## α-quartz silicon dioxide, P replacing O, in its lowest form at each charge
DFT-HSE06 results
remark: the spin is unsure; the supercell may bias an open shell's anisotropy; not checked against measurements
thermodynamic transition level ε(+1/0) relative to the valence band maximum at a hydrostatic volumetric strain of -1.5%: 2.236 eV
thermodynamic transition level ε(+1/0) relative to the valence band maximum at a hydrostatic volumetric strain of +1.5%: 2.216 eV
CTL (+1/0) referenced to the valence band edge, -2% in-plane biaxial strain on (001): 2.281 eV
CTL (+1/0) referenced to the valence band edge, +2% in-plane biaxial strain on (001): 2.183 eV
Fermi level above EV at which the stable charge state changes between +1 and 0, for the lowest-energy defect orientation at -1% strain under uniaxial stress along [100]: 2.247 eV
Fermi level above EV at which the stable charge state changes between +1 and 0, for the lowest-energy defect orientation at +1% strain under uniaxial stress along [100]: 2.218 eV